Calculated properties

tetragonal ordered AlAs0.5P0.5 (P-4m2, No. 115); DFT (r2SCAN); energy of mixing from AlP and AlAs in the F-43m structure 6.964 meV/atom